HSE06 run on O vacancy with 2 added H atoms near the amorphous La2O3/amorphous SiO2 interface, 1.8 Å into the a-La2O3 from interface 1 (remark: one site in one model; a metastable level; the passivant doesn't stay bonded at the defect; includes a wider rearrangement of the stack; its depth differs with its charge; this method missed its lab check) finished: thermodynamic transition level ε(+3/+2) relative to the valence band maximum of amorphous La2O3 = 1.68 eV